First-principles data

[r2SCAN molecular dynamics] rearranged form of amorphous HfO2 with F, then modified (O replaced by 2 F: 1.7 per nm²), recoil ejection of HfF from the surface, Hf at z_top − 3.35 Å (z_top = highest atom), HfF kicked as one unit along the outward normal, bonded to the surface via 5 Hf-O and 2 Hf-F, A = 1.19 nm², T = 0 K (remark: not checked against measurements; it probably comes clear as an ion, and the cost of making it neutral is counted; may be off, as the trajectory didn't conserve energy well; it probably has to squeeze past another atom; a learned potential made the glass; the threshold for a recoil of one of its atoms alone could be quite different): threshold recoil energy (at which the Hf leaves as HfF3O) = 18.4 eV